Q: What does PBEsol at r²SCAN's lattice give for F on O's site in wurtzite BeO [P63mc] (charge -1, Cs symmetry)?
A: The d_min(F–Be) at the defect is 1.500 angstrom.

Q: What does PBEsol ΔSCF on r²SCAN+rVV10 geometries give for a Si atom (bonded to 4 I, and to 2 O of the surface) of intact adsorbed SiI4 on amorphous HfO2 with a surface OH density of 6.7 nm⁻² (surface coverage 0.84 nm⁻²) (remark: its lab check passed, but had no case like this; one small patch, and a learned potential made the glass; at best metastable, as a reacted form is lower)?
A: The Si 2p3/2 binding energy (referenced to the vacuum level of the adsorbate-free surface, calibrated to one measured line) is 106.86 eV.

Q: What does ωB97X-D3(BJ) give for gaseous Sc(Me-amd)2Cl (Me-amd: N,N'-dimethylacetamidinate)?
A: The magnitude of the dipole moment is 4.39 D.

Task: estimate the DFT (r2SCAN) result for Ge solute in Ta2N [#162] (element-rich limits at μ_i = μ_i(pure element) or where a vacancy formation energy reaches zero, other compounds neglected) (remark: this method missed its lab check).
Answer: Q (V_Ta mechanism, equilibrium, Ta-rich, from the most stable site) 5.73 eV and activation energy for Ta-vacancy-mediated diffusion at equilibrium under N-rich conditions, referenced to the most stable site 3.73 eV

Q: What does r²SCAN molecular dynamics give for the Mo PKA in MoS2 (2H, PKA with 6 S neighbours, 150 atoms, T = 0 K, r2SCAN+rVV10 lattice, ≈3° from the reverse of one bond vector, 42° from the closest bond vector, θ_c = 47°, passing 1.3 Å from the S atom 3.8 Å ahead) (remark: not checked against measurements; from the kinematics of one head-on collision with a free atom)?
A: The minimum xenon ion kinetic energy to reach the recoil threshold for any stable defect is 26.6 eV and the minimum incident electron energy to transfer the threshold displacement energy (any surviving defect) is 682 keV.

Q: What does r²SCAN+rVV10//rev-vdW-DF2 give for the reaction Al(CH3)2ClF* + RuF4* → Ru(CH3)F4* + Al(CH3)ClF* on Al/Ru-terminated RuAl(110) (remark: this method puts whole depositions too far uphill; an adsorbate has partly split; the energy of spin polarization is rev-vdW-DF2's; the slab's lower magnetic state isn't used)?
A: The reaction energy relative to isolated adsorbed species, without coadsorbate interactions is -0.17 eV.

Task: estimate the PBE0-D3(BJ)/SMD//B3LYP-D4 result for wet-etch hydrolysis of the Si-O bond of Si(CH2CH2CF3)(OH)2-OSiH3 by water with H3PO4 as helper (cluster stand-in for a low-k film or silane monolayer) (3 additional explicit water molecules, 1 M etchant, associative mechanism) (remark: this method missed its lab check; the change with temperature is unreliable).
Answer: log10(k_Eyring/s⁻¹) per bond at 80 °C with 1 mol/L etchant -2.7 and log10(k_Eyring/s⁻¹) per bond at 160 °C with 1 mol/L etchant -2.2

Task: estimate the HSE06 on r²SCAN geometries result for a Ga atom (bonded to 5 O at 1.90 to 1.98 Å) in amorphous In-Ga oxide (In:Ga = 1:5) (defect-free, quenched sample 7) (remark: such values missed their lab check; a learned potential made the glass).
Answer: ⁷¹Ga quadrupolar coupling constant C_Q 14.2 MHz

Task: estimate the rev-vdW-DF2 result for the dissociation of TiF4* into TiF3* and F* on the Si-terminated C54 TiSi2(111) surface precovered with 17.6 H atoms/nm² (cell cross-section 1.36 nm^2) (remark: the layer has a lower arrangement that the search missed; the surface itself rearranges; the layer rearranges into a higher form than its reference, and a lower one may exist; the search may have missed a lower arrangement of the layer; may include a further rebuilding of the surface).
Answer: Ti-F bond length in the transition state (breaking bond) 3.60 angstrom, modulus of the imaginary harmonic frequency of the transition structure on a rigid slab 9 cm-1, net Bader charge of the adsorbate at the transition state -0.57 e and zero-point energy correction to the forward activation energy 0.00 eV

Task: estimate the RPBE result for a 5-atom W cluster on bare IrO2(110) (lowest form found, unreacted with the surface) (remark: the same calculation in r2SCAN+rVV10 missed its lab check; rests on an intact structure that is metastable against reacting with the surface; a cluster reacted with the surface in this method; the thin slab distorts).
Answer: E_form per atom (vs. bulk metal) 1.22 eV, E_b/n relative to isolated gas-phase atoms (positive = bound) 6.44 eV and reaction energy for dissociation into adsorbed fragments of 3 and 2 atoms 0.77 eV

Task: estimate the RPBE on r²SCAN geometries result for substitutional Fe on the Zr site (FeZr) in ZrC [#225] (remark: not checked against measurements).
Answer: defect formation energy of dissolved Fe, chemical potentials fixed by bulk Fe and bulk Zr 4.77 eV

Task: estimate the hybrid DFT (HSE06) result for a Zn–H defect pair (Zn_{Al}–H_{i}) in alpha-Al2O3 (charge +2, spin 1, about C1 symmetry, nucleus: O with 3 Al at 1.91 to 2.00 Å, with the most spin).
Answer: N_p↑ − N_p↓ in the atom's PAW sphere 0.657 electrons